Computed values

## GaMnV (I4mm)
r²SCAN results
min. optical phonon freq. at Γ (imag. as negative): 193.9 cm⁻¹

## B1 barium oxide, (001) biaxial strain, ε = +1%
PET-OMat-S (machine-learned potential) results
min. optical phonon freq. at Γ (imag. as negative): 61.42 cm⁻¹